Calculated properties

r²SCAN predicts that MgZnO2 (Pmc21) with 6.25% of the Zn sites occupied by Ta (1.3×10²¹ cm⁻³) (ordered alloy, periodic array of neutral dopants, at the undoped r2SCAN lattice, lowest competing form, site symmetry m) (remark: not checked against measurements) has an energy relative to the preferred form with site symmetry m of 0.09 eV, a mean nearest-neighbor distance of Ta of 1.982 Å, a shortest nearest-neighbor distance of Ta of 1.947 Å, a longest nearest-neighbor distance of Ta of 2.087 Å, a displacement of Ta from the lattice site of 0.26 Å and a magnetic moment per dopant of 0.99 μB.